Simulation summary

Zr4In2N in I41/amd; DFT (r2SCAN); shear modulus of elasticity 57 GPa; modulus of elasticity 148 GPa
RbGdZnSe3 in Cmcm; hybrid DFT (HSE06); computed direct gap Eg^dir 3.03 eV; computed fundamental gap including spin–orbit effects 2.90 eV
Sc2Zr2Al4C7 in P-3m1; DFT (r2SCAN); volume per atom 12.2 Å³ per atom
GdAgHg2Cd12S16 in I-42m; r2SCAN+rVV10; E_f -0.76 eV/atom
Zn7HfPO4N5 in Cc; hybrid DFT (HSE06); total magnetic moment per atom 0.00 μ_B/atom
Cs3LiAg2TeS2 in P21/m, (001) surface plane; HSE06, as a correction to r2SCAN+rVV10; HSE06 ionization potential 1.76 eV; electron affinity χ of the lowest-energy surface calculated with HSE06 -0.40 eV
LiHoTe2 in Fd-3m; r2SCAN+rVV10; shear modulus of elasticity 24 GPa; modulus of elasticity 59 GPa
trirutile-type LiNbMoO6; r2SCAN+rVV10; volume per atom 11.1 Å³ per atom